Simulation summary

## wurtzite-type ZnO with sodium substituted on 25% and indium on 25% of the cation sites, stress-free, one quasi-random Zn24Na12In12O48 cell, lowest unconstrained path found for polarization reversal in 48 formula units
DFT-LDA results
remark: not checked against measurements
ferroelectric switching barrier: 9.1 meV per formula unit

## polar orthorhombic (Pca21) ZrO2 with Zn on 6.25% of the cation sites and W on 6.25% of the cation sites, stress-free, one quasi-random Zr28Zn2W2O64 cell, uniform polarization reversal through the tetragonal structure
r²SCAN results
remark: not checked against measurements
ferroelectric switching barrier: 21.3 meV per formula unit
E_reversed − E_initial (dopants fixed in place): -2.8 meV per formula unit
P_s = ΔP/2 along the c axis: 49.0 μC/cm²

## polar o-HfO2 with 6.25% of the cations replaced by Ti, (001) film at +2% biaxial strain, one quasi-random Hf30Ti2O64 cell, uniform polarization reversal with the polar and spacer layers swapping roles
r2SCAN+rVV10 results
remark: not checked against measurements; the path passes a structure below both polar states; probably an upper bound
ferroelectric switching barrier: 9.9 meV per formula unit

## wurtzite-type GaN with lithium substituted on 2.08% and titanium on 4.17% of the cation sites, stress-free, one quasi-random Ga45Ti2LiN48 cell, uniform polarization reversal through the layered hexagonal structure
GGA-PBEsol results
remark: not checked against measurements
ferroelectric switching barrier: 397.4 meV per formula unit
E_reversed − E_initial (dopants fixed in place): -0.7 meV per formula unit
P_s = ΔP/2 along the c axis: 132.8 μC/cm²

## polar orthorhombic (Pca21) HfO2 with Ba on 3.12% of the cation sites and W on 3.12% of the cation sites, stress-free, one quasi-random Hf30BaWO64 cell, uniform polarization reversal with the polar and spacer layers swapping roles
r2SCAN+rVV10 results
remark: not checked against measurements
ferroelectric switching barrier: 64.3 meV per formula unit
E_reversed − E_initial (dopants fixed in place): 0.9 meV per formula unit
P_s = ΔP/2 along the c axis: 52.9 μC/cm²

## HfO2 (polar orthorhombic Pca2₁) doped with Ca on 6.25% of the cation sublattice and charge-balanced by vacancies on 3.12% of O sites, (111) film at -2% biaxial strain, one quasi-random Hf30Ca2O62 cell, lowest unconstrained path found for polarization reversal in 32 formula units
r²SCAN results
remark: not checked against measurements
ferroelectric switching barrier: 25.8 meV per formula unit

## wurtzite AlN:Si with 6.25% cation-site substitution and 2.08% of cation sites vacant for charge compensation, (0001) film at +3% biaxial strain, one quasi-random Al44Si3N48 cell, lowest unconstrained path found for polarization reversal in 48 formula units
r2SCAN+rVV10 results
remark: not checked against measurements
ferroelectric switching barrier: 60.9 meV per formula unit

## o-HfO2 (Pca2_1) anion-codoped with N (3.12% of the anion sites) and F (3.12% of the anion sites), stress-free, Hf32O60N2F2 cell, uniform polarization reversal with oxygen crossing the cation planes, through Pbcm
DFT-LDA results
remark: not checked against measurements
ferroelectric switching barrier: 161.7 meV per formula unit
E_reversed − E_initial (dopants fixed in place): 11.2 meV per formula unit
P_s = ΔP/2 along the c axis: 66.4 μC/cm²